Within r2SCAN+rVV10, the reaction NH3(g) + H* → NH2* + H2(g) (exchange with a surface group; the molecule's H atom bonds to the surface group's H atom, and the rest of the molecule stays on the surface) at a surface Ga atom on otherwise bare GaN(11-20) (1.14 nm² surface cell) (remark: the saddle covers only a later part of the step) is found to have a Bader charge of the reacting Ga atom at the transition state of 1.70 e and a Bader charge of the reacting N atom at the transition state of -1.25 e.